Calculated properties

Ca4FeMnNiC5 (Cm) by HSE06 (remark: doubtful: the cell and its end members may not have kept one structure) -> enthalpy of mixing ΔH_mix from the C2/m end members Ca₄FeNi₂C₅ and Ca₄FeMn₂C₅ 0.619 meV atom⁻¹